Simulation summary

According to r2SCAN+rVV10, P42/nmc tetragonal HfO2, Gd on 6.25% of cation sites, compensating O vacancies on 1.56% of O sites (clamped to the polar phase's (111) plane at +3% biaxial strain, in its own lowest orientation, one quasi-random Hf30Gd2O63 cell) (remark: the tetragonal cell is distorted, and is tetragonal only on average) has a mass density of 10.128 g/cm^3 and an effective phonon frequency of the polar modes of 252 1/cm.
According to harmonic transition-state theory on rev-vdW-DF2, the surface reaction NH3(ads) + O(ads) → NH2(ads) + OH(ads) on γ-TiAl(110), Al-terminated (remark: this method missed its lab check on barriers; the surface itself rearranges; a lower minimum lies just before the saddle) has a log10 of the forward rate constant in site⁻¹ s⁻¹ at 200 °C and unit coverages of -0.5, a log10 of the forward rate constant in site⁻¹ s⁻¹ at 300 °C and unit coverages of 1.6 and a log10 of the forward rate constant in site⁻¹ s⁻¹ at 400 °C and unit coverages of 3.2.